1. adsorbate-free W(110), surface W atom (bonded to 10 W, and to C of the adsorbate; level with the adsorbate-free surface's top heavy atom) beside intact adsorbed CF3COOH, adsorbed at a surface density of 0.88 × 10¹⁴ per cm²: PBEsol ΔSCF on r2SCAN+rVV10 geometries (remark: its lab check passed, but had no case like this) BE(W 4f7/2) relative to the Fermi edge with single-line experimental calibration 31.09 eV, W 4f7/2 BE shift from the substrate signal -0.30 eV